DFT results

Task: estimate the r²SCAN+rVV10 result for F4O3P2 (Pcca, no. 54).
Answer: principal EFG component Vzz at the P site -7.66 ×10²¹ V/m² and P-site field-gradient asymmetry parameter 0.09

Task: estimate the DFT-r2SCAN result for Pd2Cu5Au (I4/mmm).
Answer: principal EFG component Vzz at the Pd site -2.93 ×10²¹ V/m², Pd-site field-gradient asymmetry parameter 0.23, size of the Pd NMR quadrupolar coupling CQ 46.7 MHz and frequency of the uppermost Pd NQR line 13.9 MHz

Task: estimate the DFT-r2SCAN result for CSbSiY4 (Cmcm, no. 63).
Answer: principal EFG component Vzz at the Si site -2.20 ×10²¹ V/m², Si-site field-gradient asymmetry parameter 0.04, principal EFG component Vzz at the C site 0.98 ×10²¹ V/m², C-site field-gradient asymmetry parameter 0.02, principal EFG component Vzz at the Sb site -10.0 ×10²¹ V/m² and Sb-site field-gradient asymmetry parameter 0.13

Q: What does DFT-r2SCAN give for Mg6GaSn (P4/mmm)?
A: The principal EFG component Vzz at the Ga site is -1.03 ×10²¹ V/m², the Ga-site field-gradient asymmetry parameter is 0.00, the size of the Ga NMR quadrupolar coupling CQ is 4.26 MHz, the frequency of the uppermost Ga NQR line is 2.13 MHz, the principal EFG component Vzz at the Sn site is 3.13 ×10²¹ V/m² and the Sn-site field-gradient asymmetry parameter is 0.00.

Task: estimate the DFT-r2SCAN result for HfMnRhTi (P4mm, no. 99).
Answer: principal EFG component Vzz at the Rh site -4.28 ×10²¹ V/m² and Rh-site field-gradient asymmetry parameter 0.00

Q: What does DFT-r2SCAN give for As2AuCa2Cu (P-6m2, no. 187)?
A: The principal EFG component Vzz at the Ca site is -0.04 ×10²¹ V/m², the principal EFG component Vzz at the Cu site is 7.55 ×10²¹ V/m², the Cu-site field-gradient asymmetry parameter is 0.00, the size of the Cu NMR quadrupolar coupling CQ is 40.2 MHz and the frequency of the uppermost Cu NQR line is 20.1 MHz.

Q: What does DFT-r2SCAN give for CoMg13 (C2/m, no. 12)?
A: The principal EFG component Vzz at the Co site is -1.30 ×10²¹ V/m², the Co-site field-gradient asymmetry parameter is 0.55, the size of the Co NMR quadrupolar coupling CQ is 13.2 MHz and the frequency of the uppermost Co NQR line is 2.74 MHz.

Q: What does DFT-r2SCAN give for H6LaNaSr (P3, no. 143)?
A: The principal EFG component Vzz at the Na site is 1.03 ×10²¹ V/m², the Na-site field-gradient asymmetry parameter is 0.00, the size of the Na NMR quadrupolar coupling CQ is 2.58 MHz, the frequency of the uppermost Na NQR line is 1.29 MHz, the principal EFG component Vzz at the Sr site is -0.58 ×10²¹ V/m² and the Sr-site field-gradient asymmetry parameter is 0.00.

Q: What does DFT-r2SCAN give for Ga2In2Mg3 (P-1, no. 2)?
A: The principal EFG component Vzz at the In site is 6.25 ×10²¹ V/m², the In-site field-gradient asymmetry parameter is 0.75, the size of the In NMR quadrupolar coupling CQ is 117 MHz, the frequency of the uppermost In NQR line is 18.5 MHz, the principal EFG component Vzz at the Ga site is -5.60 ×10²¹ V/m² and the Ga-site field-gradient asymmetry parameter is 0.75.

Task: estimate the DFT-r2SCAN result for Cu5In2Sr (Immm, no. 71).
Answer: principal EFG component Vzz at the Sr site 4.72 ×10²¹ V/m², Sr-site field-gradient asymmetry parameter 0.64, size of the Sr NMR quadrupolar coupling CQ 34.8 MHz, frequency of the uppermost Sr NQR line 5.60 MHz, principal EFG component Vzz at the In site -13.8 ×10²¹ V/m² and In-site field-gradient asymmetry parameter 0.07

Q: What does DFT-r2SCAN give for AuCuPd2Ti (P2_1/m, no. 11)?
A: The principal EFG component Vzz at the Ti site is 1.23 ×10²¹ V/m², the Ti-site field-gradient asymmetry parameter is 0.76, the size of the Ti NMR quadrupolar coupling CQ is 7.32 MHz, the frequency of the uppermost Ti NQR line is 1.47 MHz, the principal EFG component Vzz at the Cu site is -1.66 ×10²¹ V/m² and the Cu-site field-gradient asymmetry parameter is 0.30.

Task: estimate the DFT-r2SCAN result for BaCN2 (P3_121, no. 152).
Answer: principal EFG component Vzz at the Ba site 4.04 ×10²¹ V/m², Ba-site field-gradient asymmetry parameter 0.35, size of the Ba NMR quadrupolar coupling CQ 23.1 MHz, frequency of the uppermost Ba NQR line 11.8 MHz, principal EFG component Vzz at the C site -4.13 ×10²¹ V/m² and C-site field-gradient asymmetry parameter 0.03

Q: What does r²SCAN+rVV10 give for AuTe2Y (Amm2, no. 38)?
A: The principal EFG component Vzz at the Y site is 4.05 ×10²¹ V/m² and the Y-site field-gradient asymmetry parameter is 0.09.

Q: What does DFT-r2SCAN give for AsMg6Pd5 (Immm, no. 71)?
A: The principal EFG component Vzz at the As site is -5.93 ×10²¹ V/m², the As-site field-gradient asymmetry parameter is 0.78, the size of the As NMR quadrupolar coupling CQ is 44.6 MHz and the frequency of the uppermost As NQR line is 24.4 MHz.

Task: estimate the DFT-r2SCAN result for Ge3Ni4Te (Pmm2, no. 25).
Answer: principal EFG component Vzz at the Te site -3.07 ×10²¹ V/m² and Te-site field-gradient asymmetry parameter 0.06

Task: estimate the r²SCAN+U+rVV10 result for C14H26CoO20S2 (P-1, no. 2).
Answer: principal EFG component Vzz at the Co site 10.3 ×10²¹ V/m², Co-site field-gradient asymmetry parameter 0.56, size of the Co NMR quadrupolar coupling CQ 105 MHz, frequency of the uppermost Co NQR line 21.7 MHz, principal EFG component Vzz at the S site -2.09 ×10²¹ V/m² and S-site field-gradient asymmetry parameter 0.70